First-principles data

N at the symmetric Σ9 (221)[11̄0] tilt GB in Rh (fcc), 1.15 solute atoms/nm² by RPBE (remark: the same calculation in r2SCAN missed its lab check) => segregation energy at the most favorable segregation site, referenced to the lowest-energy bulk Rh site (negative means segregation is favorable) -0.95 eV